PaOI$_{3}$ (Cmcm, #63), (041) face; r2SCAN+rVV10; specific surface energy: 0.14 J m⁻²
As2Se2S (C2/m), (101) surface; r2SCAN+rVV10; specific surface energy: 0.24 J m⁻²
Ti$_{2}$MoFe (Fm$\bar{3}$m, #225), (331) face; r2SCAN meta-GGA; specific surface energy: 2.42 J m⁻²
Fe2RuAl2Si3 (P-1), (10-1) surface; r2SCAN meta-GGA; specific surface energy: 1.76 J m⁻²
VW2O6 (P42/mnm), (110) surface; r2SCAN meta-GGA; specific surface energy: 1.29 J m⁻²
Be$_{2}$BPN$_{4}$ (P2$_{1}$/c, #14), (130) face; r2SCAN meta-GGA; specific surface energy: 1.50 J m⁻²
Cs$_{2}$MgGe (Cmcm, #63), (110) face; r2SCAN meta-GGA; specific surface energy: 0.24 J m⁻²
Ti$_{5}$Re$_{3}$OsPd (P4mm, #99), (001) face; r2SCAN meta-GGA; specific surface energy: 1.93 J m⁻²
AgPN2 (I-42d), (101) surface; r2SCAN meta-GGA (remark: may be polar); specific surface energy: 1.56 J m⁻²
La13Ga12 (Immm), (001) surface; r2SCAN+rVV10; specific surface energy: 0.40 J m⁻²
LiLu2CuSe4 (Pm), (010) surface; r2SCAN+rVV10; specific surface energy: 0.82 J m⁻²
MgCdSiS$_{4}$ (I$\bar{4}$, #82), (116) face; r2SCAN+rVV10; specific surface energy: 0.74 J m⁻²
Mg$_{5}$S$_{6}$ (R$\bar{3}$m, #166), (10$\bar{1}$7) face; r2SCAN meta-GGA; specific surface energy: 0.57 J m⁻²
low-temperature GeS$_{2}$ (Fdd2, #43), (011) face; r2SCAN+rVV10; specific surface energy: 0.29 J m⁻²
TaI3Br (C2/m), (20-1) surface; r2SCAN meta-GGA; specific surface energy: 0.03 J m⁻²
K$_{16}$Hg$_{5}$Te$_{8}$ (P4/mmm, #123), (001) face; r2SCAN+rVV10; specific surface energy: 0.36 J m⁻²
Sr2ScAsO6 (Fm-3m), (100) surface; r2SCAN meta-GGA; specific surface energy: 1.23 J m⁻²
Ni3N (P6322), (11-22) surface, no spin; r2SCAN meta-GGA; specific surface energy: 1.84 J m⁻²
BaSr3Te2Se2 (P4/nmm), (001) surface; r2SCAN meta-GGA; specific surface energy: 0.32 J m⁻²
V$_{5}$Mn$_{4}$Fe$_{2}$ (I4/mmm, #139), (110) face; r2SCAN meta-GGA; specific surface energy: 2.33 J m⁻²
TaN$_{2}$H$_{2}$ (R$\bar{3}$m, #166), (0001) face; vdW-DF-cx; specific surface energy: 0.24 J m⁻²
Sb2TeSe2 (R3m), (0001) surface; r2SCAN+rVV10; specific surface energy: 0.18 J m⁻²
InZr$_{6}$Sn$_{16}$RuO$_{48}$ (P$\bar{3}$1m, #162), (10$\bar{1}$1) face; r2SCAN meta-GGA; specific surface energy: 1.21 J m⁻²
CaYPd6B (F-43m), (331) surface; r2SCAN meta-GGA; specific surface energy: 1.58 J m⁻²
MgSb$_{2}$S$_{4}$ (C2/m, #12), (001) face; r2SCAN meta-GGA; specific surface energy: 0.07 J m⁻²
Ga$_{27}$As$_{25}$N$_{2}$ (P1, #1), (010) face; r2SCAN meta-GGA; specific surface energy: 0.86 J m⁻²
ScWOs (Imma, #74), (101) face; r2SCAN meta-GGA; specific surface energy: 2.68 J m⁻²
AgWO$_{3}$ (Pm$\bar{3}$m, #221), (211) face; r2SCAN meta-GGA (remark: perhaps lowered by a distortion); specific surface energy: 1.01 J m⁻²
YRh3 (P63/mmc), (11-24) surface; r2SCAN meta-GGA; specific surface energy: 1.98 J m⁻²
Gd$_{2}$RhAg (P4/mmm, #123), (103) face; r2SCAN meta-GGA; specific surface energy: 1.03 J m⁻²
(100)-oriented Cs2 Cu1 O4 Sb1 surface (P2$_1$/m, no. 11); r2SCAN meta-GGA; specific surface energy: 0.26 J m⁻²
Ta3Ru4Cu2 (I4/mmm), (001) surface; r2SCAN meta-GGA; specific surface energy: 1.92 J m⁻²